Simulation summary

Crystal; Symmetry; Case; Functional; Remark; Result; measured
Na2MgCdAs2; P-4m2, No. 115; -; PBEsol; -; "shear modulus (Hill average) 20.35 GPa; Young's modulus (Hill average) 51.35 GPa; elastic constant C11 80.63 GPa; elastic constant C12 9.01 GPa; elastic constant C13 19.55 GPa"; -
Ag5Sn; P-62m, No. 189; +2% biaxial strain in the (0001) plane, other dimensions held; HSE06; without LO-TO splitting; highest zone-center phonon 142 cm⁻¹; -
NbV4W; F-43m, No. 216; -; MACE-MPA-0 (machine-learned potential); -; bulk modulus 214 GPa; -
Mg3Pd4Zn2; P-3m1, No. 164; -; PBEsol; -; "lowest optical phonon at the zone centre (negative if imaginary) 69.17 cm⁻¹; resistivity from phonons at 300 K (in the basal plane) 7.950 μΩ cm; resistivity from phonons at 300 K (along c) 13.05 μΩ cm; electron-phonon coupling constant λ 0.286; electrons' mean free path at 300 K 17.05 nm"; -
MoCu3; Pmm2; -; mBEEF; doubtful: it includes the strain energy of another functional's geometry; formation energy 0.3 eV per atom; -
Hf2CrMn3; R-3m, No. 166; -0.75% uniaxial strain along [1-100]; MACE-MPA-0 (machine-learned potential); -; volume 15 Å³ per atom; -
Zr2MoPt; Fm-3m, No. 225; -; PBEsol; -; formation energy -0.6 eV per atom; -
stannous selenide (SnSe); R-3m, No. 166; -; rVV10; -; calculated band gap 0.0 eV; SnSe (Pnma): band gap 0.9 eV (indirect)
Cs2LiSb; F-43m, No. 216; -; PBEsol; -; "lowest optical phonon at the zone centre (negative if imaginary) 64.55 cm⁻¹; birefringence (extraordinary less ordinary index) 0.000"; -
NbRu3; I4/mmm, No. 139; -; PBEsol; -; formation energy -0.1 eV per atom; -
potassium aurate(III) (KAuO2); C2/m, No. 12; -; r2SCAN; -; "onset of strong absorption (10 per μm) 3.251 eV; reflectance at 589 nm 15.63 %; refractive index at 589 nm 2.307; extinction coefficient at 589 nm 0.032; extinction coefficient at 193 nm 1.230"; -
bismuth tetratitanate (Bi2Ti4O11); C2/m, No. 12; -; LDA+U; -; calculated smallest direct gap 2.799 eV; -
CaMgHgF6; Imm2, No. 44; -; HSE06; -; calculated band gap 5.0 eV; -
Al2Se2ClBr; Cm, No. 8; -; rSCAN; doubtful: it includes the strain energy of another functional's geometry; formation energy -1.3 eV per atom; -
NaMg2InSe2S2; Fmm2, No. 42; -; PBEsol; -; "longitudinal speed of sound in a polycrystal 4.211 km/s; transverse speed of sound in a polycrystal 1.902 km/s; elastic Debye temperature 215.4 K"; -
Ge3Si2; R-3m, No. 166; +4.5% biaxial strain in the (0001) plane, other dimensions held; PBEsol; without LO-TO splitting; highest zone-center phonon 413 cm⁻¹; -